DFT results

- ScPb2BiO6 (scandium lead bismuth oxide) (P21/c, monoclinic): N12 direction-averaged hole mass mh (harmonic mean) 2.588 m0
- Ti4Mo3Al9 (P4/mmm), neutral Ti vacancy (site 2 of 3), 32-atom cell: hybrid DFT (HSE06) electronic density of states near the Fermi level (within about 0.4 eV) 0.406 states/eV per atom
- Ti4Rh8NiPd3 (I4/mmm): DFT (PBEsol) calculated band gap 0.00 eV
- Lu2Sc2Cu4O4SeS3 (I4mm): DFT (PBEsol) volume 14.0 Å^3/atom
- Fe2Co3Pt4 intermetallic (C2/m, monoclinic): DFT (PBEsol) lattice parameter a 8.263 Å, b 3.749 Å, c lattice constant 7.863 Å, β angle of the conventional unit cell 107.5 degrees
- Cd1 Hg2 Se2 Te1(110) (Cmc21, orthorhombic), 13.2 Å thin film: SOGGA ionization potential 5.22 eV
- Ba2PtAl intermetallic (R3m, rhombohedral), (11-20) slab, 4.4 Å thin film: hybrid DFT (HSE06) (remark: doubtful: it includes the strain energy of another functional's geometry) specific surface energy 0.41 J m-2
- IrCo2Al, (110) film, about 7 Å thick, with Ag for the outermost Al: DFT (r2SCAN) (remark: doubtful) E_vac − EF 4.79 eV
- Co2Pt3Ni intermetallic (P-3m1, trigonal), (0001) slab, 12.9 Å thin film: r²SCAN+rVV10 electronic density of states near the Fermi level (within about 0.2 eV) 0.889 states/eV per atom, max. atomic spin moment ms 2.137 Bohr magnetons
- TiRh6Al5 intermetallic (Cmmm, orthorhombic), V_Al (q = 0) (site 1 of 3), relative to the pure elements, supercell of 36 atoms: DFT (PBEsol) E_f 2.19 eV
- rock-salt InSe (Fm-3m): GAM bulk modulus B0 36 GPa [measured: bulk modulus = 51.2 GPa (rock-salt, high-pressure phase, extrapolated to zero pressure, powder XRD)]
- Au3In intermetallic (Pmmn, orthorhombic), (001) slab, 10.3 Å thin film: DFT (r2SCAN) specific surface energy 0.62 J m-2
- Ta5W6Mo (Immm), (001) surface, 6.8 Å film: DFT-LDA E_vac − EF 4.61 eV
- Cd4 S1 Se1 Te2 (Amm2, orthorhombic): DFT (r2SCAN) lattice parameter a 4.450 Å, b 8.908 Å, c lattice constant 12.50 Å
- Mg2CdZnSe4 (magnesium cadmium zinc selenide) (I-42m, tetragonal): MACE-MPA-0 (machine-learned potential) volume 27.0 Å^3/atom
- MgZr3Pt2PdAl2 (Cm), neutral Al-on-Pt antisite, 27-atom cell: r²SCAN+SOC electronic density of states near the Fermi level (within about 0.4 eV) 0.465 states/eV per atom